monoclinic strontium calcium sulfide (SrCa₅S₆) (C2/m) by DFT-PBEsol => formation energy per atom -2.21 eV per atom